tetragonal Ca₂MgAg₄Al₃ in P4̄m2 | r2SCAN | Ca-site Vzz 0.84 ×10²¹ V/m² | EFG asymmetry parameter η at the Ca site 0.16 | magnitude of the Ca quadrupole coupling constant 0.833 MHz | frequency of the uppermost Ca NQR line 0.178 MHz | Mg-site Vzz 0.47 ×10²¹ V/m² | EFG asymmetry parameter η at the Mg site 0.00